- indium zinc oxide (amorphous, 5 In per 1 Zn), O atom (neighbours In at 2.01 Å (which has 5 O), In at 2.02 Å (6 O), In at 2.08 Å (6 O); 2.73 Å from the defect) at interstitial H (charge -1; as H on metal; nearest metals In at 1.9 Å, In at 1.9 Å, In at 3.1 Å, In at 3.3 Å and Zn at 3.4 Å): HSE06 on r2SCAN geometries (remark: such values missed their lab check; a learned potential made the glass; usually not the lowest form at this charge) NQCC C_Q for ¹⁷O 5.10 MHz, EFG tensor asymmetry 0.10